First-principles data

HSE06 gives the point defect V_Pd⁰ in Ba8Pd3P (space group R-3m, No. 166) (pure-element reservoirs, 24-atom supercell) (remark: doubtful: it includes the strain energy of another functional's geometry) an E_f of 1.45 eV.
HSE06 gives the point defect V_Nb⁰ in KAl2NbO6 (space group C2/c, No. 15) (pure-element reservoirs, 40-atom supercell) (remark: doubtful: it includes the strain energy of another functional's geometry) an E_f of 16.75 eV.
SevenNet-0 (machine-learned potential) predicts that neutral vanadium on the palladium site (14-fold site) in V3Pd4 (space group P6/mmm, No. 191) (Pd-rich limit, 28-atom supercell) has an E_f of 0.67 eV.
r2SCAN gives the point defect Nb_V⁰ in NbVP (space group P31m, No. 157) (pure-element reservoirs, 27-atom supercell) an E_f of 0.66 eV.
MACE-MPA-0 (machine-learned potential) gives the point defect Fe_Pd⁰ in PdFeCl4 (space group I-4, No. 82) (pure-element reservoirs, 24-atom supercell) an E_f of -0.16 eV.
r2SCAN gives the point defect Ge_i⁰ in NaGeBiTe3 (space group P3m1, No. 156) (pure-element reservoirs, 24-atom supercell) (remark: doubtful) an E_f of 2.83 eV.
HSE06 predicts that the point defect V_Rh⁰ in Mg3RhAg (space group Cmcm, No. 63) (pure-element reservoirs, 30-atom supercell) (remark: doubtful: it includes the strain energy of another functional's geometry) has an E_f of 1.59 eV.
r2SCAN predicts that a neutral Co-on-Al antisite (next to 8 Al and 4 Co) in Co2Al5 (space group P63/mmc) (28-atom cell, Co-rich) has an E_f of 0.33 eV.